First-principles data

formula & symmetry & case & theory & strain normal to the (001) plane [%] \\
\hline
HfSSi & P4/nmm & (001) in-plane biaxial strain of +2% & DFT (PBEsol) & -1.069 \\
Hf2N (dihafnium nitride) & P42/mnm & (001) in-plane biaxial strain of +2.25% & DFT (PBEsol) & -1.101 \\